{"compound": "FePdH2", "space_group": "P-4m2", "method": "r2SCAN meta-GGA", "volumetric mass density [g cm⁻³]": 7.76, "ΔE vs. competing phases [meV atom⁻¹]": 116, "cohesive energy (E_coh) [eV atom⁻¹]": 3.30, "density of states at the Fermi level [per eV per atom]": 0.21}
{"compound": "AgGa₂O₄H", "space_group": "No. 166", "method": "r2SCAN+rVV10", "remark": "without LO-TO splitting", "highest-frequency Γ mode without LO–TO splitting [cm-1]": 1326}